Simulation summary

Formula; Symmetry; Case; Functional; Minimum F–Se interatomic distance in charge state +1 [Å]
wurtzite cadmium selenide; P63mc, hexagonal; point defect F_{i}; DFT-HSE06; 1.85